Simulation summary

Ge2Pb5C [Pm]
functional: PET-MAD-S 1.6 (machine-learned potential)
remark: doubtful: it relaxed to a cell whose proportions differ from the given one's by over 8%; without LO-TO splitting
highest zone-center phonon: 653 cm-1

trigonal SnSbCl [P3m1, No. 156], under 6 GPa pressure
functional: r²SCAN+D3(BJ)
calculated band gap: 0.00 eV